When a (110) superlattice of rock-salt MgO and BeO (1 and 1 cation planes in turn, stress-free) is calculated with r²SCAN+rVV10 (remark: not checked against measurements; the rock-salt cell is probably only metastable), the energy relative to 0.5 rock-salt MgO + 0.5 wurtzite BeO is 483.3 meV per formula unit.